Simulation summary

The (100) surface of BaSi (space group Cmcm) (5.0 Å film) was studied in DFT-PBE, where its density of states within about 0.2 eV of the Fermi level equals 1.164 states/eV per atom.
NiAs-type PdSb(10-10) (film thickness 14.1 Å) was studied in DFT (LDA), where its density of states within about 0.2 eV of the Fermi level equals 0.534 states/eV per atom.
Within DFT (LDA), a sheet of 1T-CrTe2 (space group P-3m1) (2 layers) is found to have a density of states within about 0.2 eV of the Fermi level of 0.634 states/eV per atom, a spin polarisation near the Fermi level of 51.42 % and a largest spin moment on one atom of 2.848 μB.
Within DFT-r2SCAN, cubic BaPbSO6(110) (space group F-43m) (film thickness 8.8 Å) (remark: doubtful: the cell's symmetry or starting geometry may have kept it from a lower structure) is found to have a density of states within about 0.2 eV of the Fermi level of 1.280 states/eV per atom.